We ran r2SCAN and HSE06 on Co1 Ge1 Li2 S4 (Pc) and found that its longitudinal e_max is 0.19 C m⁻², its max. longitudinal piezo coefficient d is 3.6 pC/N, its maximum shear piezoelectric coefficient d is 5.8 pC/N, its absolute hydrostatic piezoelectric constant dh is 0.5 pC/N, its largest longitudinal open-circuit electric field per unit uniaxial stress is 56.4 mV m/N and its highest thickness coupling coefficient k_t² is 0.7 %.